Rb2UWSb2O12 (Pmc21) by HSE06 -> theoretical band gap 3.68 eV
calcium hydroxide bromide (#186) by HSE06 -> theoretical band gap 5.87 eV